Calculated properties

- glassy InGaZnO4, 13 O atoms (those within 4 Å of the defect) at an O vacancy (charge +2; the missing O was bonded to 1 In and 2 Zn; nearest metals In at 2.2 Å, Zn at 2.4 Å, Zn at 2.5 Å, Ga at 2.7 Å and Ga at 2.8 Å): r²SCAN (remark: not checked against measurements; a learned potential made the glass; without the cell's charged background, about 0.2 eV higher per unit of positive charge) mean O 1s binding energy shift in the initial-state approximation, relative to the same atoms without the defect 0.19 eV